r2SCAN+D3(BJ) gives an As-on-Te substitution (As_Te) (6-fold site) in Te4O9 (R-3) (1 out of 8) a substitution energy of 1.4 eV.
HISS predicts that a (100)-oriented surface of Mg-Ta-Rh compound MgTaRh2 (I4/mmm) (8.4-Å-thick slab) has a theoretical band gap Eg of 0.0 eV.